Within r²SCAN-D4/SMD//B3LYP-D4, Si-H bond breaking by aqueous HF2⁻ etchant on silicon (SiH(SiH3)2-H cluster model) (2 further explicit waters, etchant at 1 mol/L, associative path) (remark: this method missed its lab check) is found to have a Gibbs energy barrier at 25 °C (largest rise from the reactants or any minimum reached first) of 72.5 kJ/mol and a log10 of the Eyring rate per bond in s⁻¹ (25 °C, 1 mol/L of etchant) of 0.1. the aqueous oxidation of the Si-Si bond of SiF-Si under the dimer of a nine-atom cage cut from Si(100) and capped with H (a cluster model of silicon) by H2O2 (3 further explicit waters, etchant at 1 mol/L, multistep oxidation) was studied in ωB97M-V/C-PCM//B3LYP-D4 (remark: this method missed its lab check), where its Gibbs energy barrier at 25 °C (largest rise from the reactants or any minimum reached first) equals 97.3 kJ/mol and its log10 of the Eyring rate per bond in s⁻¹ (25 °C, 1 mol/L of etchant) equals -4.2. the reaction of the HF2⁻ anion with SiH2(OH)–SnH3 (model compound for SiGeSn) that cleaves the Si–Sn linkage in water (3 further explicit waters, etchant at 1 mol/L, direct path with no adduct) was studied in LC-ωPBE-D3(BJ)/SMD//B3LYP-D4 (remark: this method missed its lab check), where its Gibbs energy barrier at 25 °C (largest rise from the reactants or any minimum reached first) equals 61.3 kJ/mol and its log10 of the Eyring rate per bond in s⁻¹ (25 °C, 1 mol/L of etchant) equals 2.0. Within r²SCAN-D4/SMD//B3LYP-D4, the aqueous cleavage of the Si-O bond of Si(OH)3-OSi(OH)3 (a cluster model of SiO2) by water (helped by HF) (3 further explicit waters, etchant at 1 mol/L, an alternative to the lowest path found, associative path) (remark: this method missed its lab check) is found to have a Gibbs energy barrier at 25 °C (largest rise from the reactants or any minimum reached first) of 74.3 kJ/mol. Si-H scission by OH⁻ (aq., Si(GeH3)3-H cluster for SiGe) (3 further explicit waters, etchant at 1 mol/L, associative path) was studied in LC-ωPBE-D3(BJ)/SMD//B3LYP-D4 (remark: this method missed its lab check), where its Gibbs energy barrier at 25 °C (largest rise from the reactants or any minimum reached first) equals 87.1 kJ/mol and its log10 of the Eyring rate per bond in s⁻¹ (25 °C, 1 mol/L of etchant) equals -2.5. Si–Si bond cleavage by water in the Si cluster model Si(OH)3-SiH3 in the aqueous phase (1 further explicit water, in pure water, associative path) was studied in PBE0-D3(BJ)/SMD//B3LYP-D4 (remark: this method missed its lab check), where its Gibbs energy barrier at 25 °C (largest rise from the reactants or any minimum reached first) equals 113.2 kJ/mol and its log10 of the Eyring rate per bond in s⁻¹ (25 °C, in pure water) equals -7.0. Within ωB97M-V/C-PCM//B3LYP-D4, the aqueous cleavage of the Si-O bond of Si(OH)3-OAs(OH)2 (a cluster model of arsenic-doped oxide) by water (3 further explicit waters, in pure water, an alternative to the lowest path found, associative path) (remark: this method missed its lab check) is found to have a Gibbs energy barrier at 25 °C (largest rise from the reactants or any minimum reached first) of 87.0 kJ/mol. Si–N bond cleavage by H3PO4 together with H3O⁺ in the silicon nitride cluster model Si(NH2)2(OH)-NHSiH3 in aqueous solution (3 further explicit waters, etchant at 1 mol/L, its parts already together, associative path) was studied in r²SCAN-D4/SMD//B3LYP-D4 (remark: this method missed its lab check; probably overstates the barrier, as another protonated group would leave first; ωB97M-V's Si-N barriers are far below those from measured etch rates), where its Gibbs energy barrier at 25 °C (largest rise from the reactants or any minimum reached first) equals 49.4 kJ/mol and its log10 of the Eyring rate per bond in s⁻¹ (25 °C, 1 mol/L of preassociated etchant) equals 4.1.